r²SCAN+U predicts that Mn2SbO2(PO4) (Pnma) has an enthalpy of formation of -2.16 eV atom⁻¹.
r2SCAN predicts that Zr4CoN2 (Cmcm) has an enthalpy of formation of -1.25 eV atom⁻¹.
r2SCAN gives Mg2TaN3 (Cmc21) an enthalpy of formation of -1.27 eV atom⁻¹.
r2SCAN predicts that KAg9Al2 (I41/amd) has an enthalpy of formation of -0.01 eV atom⁻¹.
r2SCAN predicts that LiAlTe2 (I-42d) has an enthalpy of formation of -0.86 eV atom⁻¹.
PBE0 predicts that 4H-SrMnO3 (P63/mmc) has an enthalpy of formation of -2.33 eV atom⁻¹.
HSEsol gives ordered Ga0.25Al0.75Sb (P-43m) an enthalpy of formation of -0.25 eV atom⁻¹.
r2SCAN predicts that Sr2Nb2O7 (Cmcm) has an enthalpy of formation of -3.20 eV atom⁻¹.